Simulation summary

1. Bi$_{2}$SSe$_{2}$ [#62]: HSE06 computed direct band gap 1.666 eV